First-principles data

| formula | case | method | Si-F Wiberg bond order (bond to the leaving group) | intrinsic atomic orbital charge on the central Si [e] | intrinsic atomic orbital charge on the leaving F [e] |
|---|---|---|---|---|---|
| first intermediate in the aqueous cleavage of the Si-F bond of Si(OH)3-F by acid hydrolysis with H3O⁺ | 6 further explicit waters, etchant at 1 mol/L, associative path; at this point: adduct | ωB97M-V/SMD//B3LYP-D4 | 0.52 | 1.94 | -0.64 |